DFT results

rev-vdW-DF2 run on BaMgZn2Ga2 in P-3m1, (11-20) surface, 6.6 Å film finished: vacuum work function = 3.62 eV
OFR2 run on Hf2PSe2 in R-3m, sheet, 3 layers (remark: doubtful) finished: vacuum work function = 5.05 eV
r²SCAN run on HfSi₂, film, in (0001) orientation,, around 11 angstroms thick, outermost hafnium swapped out for zirconium finished: vacuum work function = 3.38 eV
HSE run on ReS₄Zr, tantalum incorporated on the rhenium sublattice (Ta(Re)) in a sheet, on 1 of 6 sublattice sites finished: vacuum work function = 5.88 eV
LDA run on Al₃NiY(010) in Pnma, d_slab = 6.0 Å finished: vacuum work function = 4.13 eV
optB88-vdW run on BaIr2As2 in I4/mmm, (100) surface, 6.1 Å film finished: vacuum work function = 3.47 eV
GGA-PBEsol run on Ru₃Ta₅(110) in P4/mmm, d_slab = 4.5 Å finished: vacuum work function = 4.44 eV
HSE run on Zr3Sn in Cmcm, (001) surface, 5.1 Å film finished: vacuum work function = 3.95 eV
LDA run on Pt8Al in I4/mmm, (100) surface, 16.5 Å film finished: vacuum work function = 5.25 eV
GGA-PBEsol run on Fe4Co3PtNi2 in Amm2, (010) surface, 5.4 Å film finished: vacuum work function = 4.85 eV
GGA-PBEsol run on Cu₆Pt(101̄1) in R3̄m, d_slab = 6.9 Å finished: vacuum work function = 4.51 eV
LDA run on AgIn₂Sc₃(101̄0) in P3̄m1, d_slab = 12.8 Å finished: vacuum work function = 3.41 eV